Simulation summary

Crystal & Case & Functional & Remark & Result \\
\hline
α-cristobalite SiO$_{2}$(101) with single silanols (one OH per surface Si) at 4.9 per nm² & reaction O-SbCl2* + H2O → O-SbCl(OH)* + HCl (co-reactant's ligand exchange; following O-H* + SbCl3 → O-SbCl2* + HCl; the grafted Sb is bonded to one O of the surface), 1.63 nm² cell & r2SCAN+rVV10 & not checked against measurements & adsorption energy before reaction (negative if bound) -0.78 eV; reaction energy (from the separated reactants to the separated products) 0.43 eV; reaction energy (from the separated reactants to the separated products, at the best site found) 0.31 eV; reaction energy (from the separated reactants to the adsorbed products, before desorption) -0.01 eV; desorption energy of the gaseous product 0.44 eV \\
Si(100)-(2×1) surface with every surface dimer terminated by one Cl per atom & etch step Cl(g) → Cl (on its neighbour Si), with none of the surface's bonds parted (the first reaction of Cl• near the C-Si back bond of (*Si)2(*SiCl)CCl; C in place of the reacting Si atom), 1.18 nm² cell & RPBE//r2SCAN+rVV10 & not checked against measurements; without the halogen atom's spin-orbit coupling & adsorption energy before reaction (negative if bound) -0.18 eV \\